Calculated properties

| Formula | Symmetry | Case | Theory | Remark | Result | observed |
|---|---|---|---|---|---|---|
| Rh2O3(II)-type diindium trioxide | - | under uniaxial strain of +1.5% in the [010] direction, other dimensions fixed | hybrid DFT (HSE06) | - | calculated band gap 2.36 eV | unstrained In2O3 (bixbyite): band gap = 2.7 eV (approximate, at zone centre, ARPES) |
| tetragonal NaBaAs | P4/nmm | - | PET-OMat-S (machine-learned potential) | - | elastic constant C44 17.27 GPa; Poisson's ratio (Hill average) 0.243; longitudinal speed of sound in a polycrystal 3.547 km/s; transverse speed of sound in a polycrystal 2.066 km/s; elastic Debye temperature 217.2 K | - |
| MgSnBr6 | R-3 | +3% biaxial strain in the (0001) plane | DFT (r2SCAN) | - | strain normal to the (0001) plane -1.857 % | - |
| tetragonal Mg2PbSiP4 | I-4 | - | mTASK | - | hole mass (harmonic mean over directions) 0.429 m_e | - |
| cubic IrAgCuAl | F-43m | - | hybrid DFT (HSE06) | - | calculated band gap 0.00 eV | - |
| rhombohedral Be3CdZn3Se7 | R3m | - | HISS | - | calculated smallest direct gap 2.701 eV | - |
| BaVO2H | P4/mmm | - | DFT (r2SCAN) | - | density of states within about 0.2 eV of the Fermi level 0.336 states/eV per atom; spin polarisation near the Fermi level 100 %; largest spin moment on one atom 1.582 μB | - |
| trigonal MgHg2Zn3S6 | P3m1 | - | hybrid DFT (HSE06) | without LO-TO splitting | top optical phonon 386 cm⁻¹ | - |
| hexagonal ScHfN | P-6m2 | - | DFT (r2SCAN) | - | volume 15.4 Å³ per atom | - |
| orthorhombic Cu2Si | Immm | - | rVV10 | - | volume 12.6 Å³ per atom | - |
| orthorhombic YAuAg | Cmcm | - | optB88-vdW | - | volume 21.6 Å³ per atom | - |
| cubic magnesium methanide | Fm-3m | - | AK13 | - | mean electronic relative permittivity 7.918; long-wavelength refractive index (mean over directions) 2.814; birefringence (extraordinary less ordinary index) 0.000 | - |
| Ta3Te | Pm-3n | - | DFT-PBEsol | - | lowest optical phonon at the zone centre (negative if imaginary) 89.54 cm⁻¹; electron-phonon coupling constant λ 0.739; electrons' mean free path at 300 K 3.842 nm | - |
| AsP3O4F4 | P1 | - | rVV10 | without LO-TO splitting | top optical phonon 856 cm⁻¹ | - |
| cubic Ba2AuP | Fm-3m | - | DFT (LDA) | - | calculated smallest direct gap 0.685 eV | - |
| Ti5Cu | Cmmm | - | HISS | without LO-TO splitting | top optical phonon 291 cm⁻¹ | - |